Simulation summary

## TiSi2 [Fddd, #70], N bound to the Si vacancy, nitrogen with 1 Si and 3 Ti in its coordination shell
DFT (r2SCAN) results
shortest N-Si distance: 1.79 Å
shortest N-Ti distance: 1.90 Å
distance of N from the nearest ideal Si site (a vacated one): 1.19 Å

## IrSi [Pnma, #62], N_{i} migration, at the energy maximum along the 3D migration pathway, 1 Si and 1 Ir around N, host Si pushed off regular sites
DFT (r2SCAN) results
shortest N-Si distance: 1.65 Å
shortest N-Ir distance: 1.90 Å
distance of N from the nearest ideal Si site (a vacated one): 0.81 Å
length of N's hop: 1.60 Å

## NiSi [Pnma], N trapped at a vacancy of Si, N next to 2 Si and 2 Ni, one Ni atom moved from its own site to a site of Si
DFT (r2SCAN) results
shortest N-Si distance: 1.75 Å
shortest N-Ni distance: 1.88 Å
distance of N from the nearest ideal Ni site (a vacated one): 1.05 Å

## Ni3Si [Pm-3m, #221], N_{i} migration, at the highest-energy saddle point for 3D diffusion, N coordinated by 1 Si and 3 Ni
DFT (r2SCAN) results
shortest N-Si distance: 1.69 Å
shortest N-Ni distance: 1.77 Å
distance of N from the nearest ideal Si site: 1.25 Å
length of N's hop: 1.19 Å